Simulation summary

Ta2NbN3 [P-62m], -0.5% biaxial strain in the (0001) plane by DFT (PBE) → DOS within ~0.4 eV of E_F 0.075 states/eV per atom, elastic strain energy 1.491 meV/atom, average in-plane stress (tensile positive) -3.921 GPa